{"compound": "otherwise H-saturated Si(001)(2×1)", "system": "reaction SiH2Cl2(g) → SiHCl2* + H* (dissociative adsorption) at neighbouring atoms of two dimers in one row (bare Si and bare Si), 2.36 nm² cell", "method": "RPBE//r2SCAN+rVV10", "remark": "not checked against measurements", "binding energy before reaction (negative if bound) [eV]": 0.10, "energy change on going from the separated reactants to the product [eV]": -1.88}
{"compound": "C2 adsorbed on Al-terminated Al3Ta(110)", "method": "optB88-vdW//rev-vdW-DF2", "remark": "the same calculation in rev-vdW-DF2 missed its lab check", "formation energy ΔEf with respect to gaseous CH4 and H2 [eV]": 3.90}
{"compound": "alpha-Al2O3", "space_group": "R-3c", "system": "interstitial Rh, net spin 2 μB at charge +1 and 1 μB at charge 0", "method": "r2SCAN", "mass-weighted lattice relaxation ΔQ between the +1 and 0 charge states [amu^½ Å]": 5.77, "largest atomic displacement between the +1 and 0 charge states [angstrom]": 0.48}
{"compound": "bilayer of WSSe (S-W-Se from the bottom) on MoSSe (S-Mo-Se from the bottom) in AbA BcB stacking", "system": "sites lettered from the bottom, anions in capitals, strained to a common lattice", "method": "rev-vdW-DF2", "remark": "not checked against measurements", "VBM relative to the vacuum level above [eV]": -4.714, "conduction band edge with respect to the vacuum level above the slab [eV]": -3.574}
{"compound": "the reaction CH2CC* → CHCC* + H* on Ru(10-15)", "method": "rev-vdW-DF2", "remark": "not checked against measurements", "reaction energy relative to isolated adsorbed species, without coadsorbate interactions [eV]": 0.16}
{"compound": "amorphous InGaZnO4 of low density (5.53 g/cm³)", "system": "Zn atom (bonded to 5 O at 1.97 to 2.42 Å), defect-free, quenched sample 1", "method": "r2SCAN", "remark": "such values missed their lab check; a learned potential made the glass", "electric quadrupole interaction constant C_Q(⁶⁷Zn) [MHz]": 15.8, "electric field gradient asymmetry parameter": 0.65}
{"compound": "decomposition SiCl3CH2CHCH2* → SiCl2CH2CHCH2* + Cl* over Si-terminated PtSi(011), indexed with b < a < c", "method": "rev-vdW-DF2", "remark": "this method missed its lab check", "activation energy from the adsorbed reactant [eV]": 0.93, "Ea,app (from the gas-phase reactant) [eV]": -0.86}
{"compound": "OH-terminated a-WO3 (4.1 OH/nm²) as a model for tungsten native oxide", "system": "reaction MoCl5 → MoCl4* + Cl* at a full inhibitor layer of bis(dimethylamino)dimethylsilane (bound by SiMe2(NMe2)2 + 2 H* → SiC4H13N* + C2H7N; 2.0 per nm²), 1.46 nm² cell", "method": "r2SCAN+rVV10", "remark": "not checked against measurements; a product has no bond to the surface, and might desorb; one patch of a glass that a learned potential made; other bonds change too; the reference layer relaxed to a lower form", "reaction energy before product desorption, relative to the separated reactants [eV]": -1.15}
{"compound": "amorphous SiO2 surface with an OH density of 4.1 nm⁻²", "system": "reaction O-[C4H12NSi]* + Ti(NMe2)4 → O-Ti(NMe2)3* + [C4H12NSi]NMe2 (Ti(NMe2)4 = tetrakis(dimethylamido)titanium) at a full inhibitor layer of bis(dimethylamino)dimethylsilane (bound by SiMe2(NMe2)2 + H* → SiC4H12N* + C2H7N; 2.1 per nm²), less one molecule per cell,, 1.45 nm² cell, gas at 10 Pa", "method": "transition-state theory on optB88-vdW//r2SCAN+rVV10", "remark": "not checked against measurements; a higher saddle may lie on the way; an unconfirmed saddle; one patch of a glass that a learned potential made; the reference layer relaxed to a lower form; the slab has a lower form; with estimated vibrations", "log10 k_fwd (k_fwd in s⁻¹, adsorbed reactant) at 250 °C": -2.6}
{"compound": "clean Mo(110)", "system": "reaction MoO2Br2 → MoO2Br* + Br* at a full inhibitor layer of bis(dimethylamino)dimethylsilane (bound by SiMe2(NMe2)2 → SiC6H17N2* + ½ H2; 2.0 per nm²), less one molecule per cell,, 1.54 nm² cell, gas at 10 Pa", "method": "transition-state theory on optB88-vdW//r2SCAN+rVV10", "remark": "not checked against measurements; an unconfirmed saddle; other bonds change too; with estimated vibrations", "common logarithm of the rate coefficient for the reverse process (per second) at 400 °C": 8.7}
{"compound": "amorphous In-Ga-O with In:Ga = 1:5", "system": "O atom (neighbours Ga at 1.98 Å (which has 4 O), Ga at 2.09 Å (4 O), In at 2.14 Å (6 O), In at 2.28 Å (5 O); 2.52 Å from the defect) at an O vacancy holding two H (charge 0; as two H on metals; the missing O was bonded to 1 In and 3 Ga; nearest metals Ga at 2.1 Å, Ga at 2.1 Å, In at 2.3 Å, Ga at 2.8 Å and In at 3.5 Å)", "method": "HSE06 ΔSCF on r2SCAN geometries", "remark": "not checked against measurements; a learned potential made the glass", "O 1s chemical shift in binding energy, referenced to the average of all O sites in the defect-free film [eV]": -0.59}
{"compound": "Ga1 P1", "space_group": "F-43m, cubic", "system": "Ti substituting for Ga at an intrinsic stacking fault (ISF) on (111), charge +1", "method": "PBEsol on rescaled r2SCAN geometries (VASP)", "remark": "not checked against measurements; uncertain by about 0.005 eV from the potential step across the fault", "dopant segregation energy at the site closest to the fault plane, taken from the side of the polar fault with the lower dopant energy, negative values meaning segregation is favored [eV]": -0.083}
{"compound": "Ga3 Nb1", "space_group": "I4/mmm, tetragonal", "system": "r2SCAN structure", "method": "HSE06 + Boltzmann transport with a constant mean free path", "remark": "the same calculation in r2SCAN missed its lab check", "initial slope dρ_H/dB of the ordinary Hall resistivity for B ∥ a at 295 K (negative if electron-like) [×10⁻¹⁰ m³/C]": -18.7, "295 K low-field ordinary Hall coefficient (B along c, electrons negative, holes positive) [×10⁻¹⁰ m³/C]": 51.8, "ordinary Hall effect (OHE) coefficient averaged over orientations at 295 K (weak field, negative for electrons) [×10⁻¹⁰ m³/C]": 4.83}
{"compound": "NH3-assisted water attack on Si(SiH3)3–F (molecular model of halogen-etched silicon) with Si–F bond rupture in aqueous solution", "system": "3 further explicit waters, etchant at 1 mol/L, associative path", "method": "ωB97M-V/SMD//B3LYP-D4", "remark": "this method missed its lab check", "Gibbs energy of activation at 25 °C taken as the largest increase from the reactants or any preceding minimum [kJ mol⁻¹]": 33.2, "log10 of the Eyring rate constant per bond (s⁻¹) at 25 °C and 1 M etchant": 7.0, "dilute-limit log k at 25 °C (k = second-order Eyring rate constant per bond in M⁻¹ s⁻¹)": 7.0}
{"compound": "peroxide defect (q = +2) formed by hole self-trapping in amorphous In-Ga oxide with In:Ga = 2:1", "system": "on atoms within a few Å of an O site at the top of the valence band, originally bonded to Ga at 1.94 Å, In at 2.14 Å, In at 2.14 Å", "method": "DD-PBE0", "remark": "a learned potential made the glass; not checked against measurements, and a related check on crystals missed; a single hole may be bound too weakly; one site in one model", "effective correlation energy U_eff [eV]": -0.84}
{"compound": "clean TiO2 anatase (101)", "system": "ordered monolayer of the amine C4H11N (R-NH2 → RNH2*, R = butyl), 3.45 molecules per nm², 2 per cell", "method": "optB88-vdW on rev-vdW-DF2 geometries", "remark": "not checked against measurements", "average reaction energy per adsorbate (uncoated surface and gas as reference, negative = favourable) [eV]": -1.68}